Computed values

With transition-state theory on ωB97M-V//r²SCAN+rVV10, we obtain for the reaction O-H* + HfCp(NMe2)3 → O-Hf(C5H5)(NMe2)2* + HNMe2 (HfCp(NMe2)3 = (cyclopentadienyl)tris(dimethylamido)hafnium) at a full inhibitor layer of methanethiol (bound by MeSH + OH* → CH3S* + H2O; 3.3 per nm²), less one molecule per cell, on a-HfO₂ slab with 6.7 surface OH per nm² (at a gas pressure of 10 Pa, in a 1.19 nm² simulation cell) (remark: not checked against measurements; one patch of a glass that a learned potential made; with estimated vibrations) an activation energy for reaction out of the adsorbed state from the Arrhenius equation at 250 °C of 0.38 eV, a log10(k/s⁻¹) from the adsorbed state at 250 °C of 6.7 and a log10 of the reactive uptake coefficient at 250 °C of -0.3.